First-principles data

| compound | space group | case | functional | DOS within ~0.2 eV of E_F [states/eV per atom] |
|---|---|---|---|---|
| Mg2Hf2Sc | I4/mmm, tetragonal | cell parameters taken from Mg2Hf2Ti | v2-sregTM | 1.018 |